Computed values

Compound	Symmetry	Theory	Cell volume per atom [Å3/atom]
AgPd$_5$Se	P4/mmm	r²SCAN	16
InZnSc$_2$	P4/mmm	SevenNet-l3i5 (machine-learned potential)	21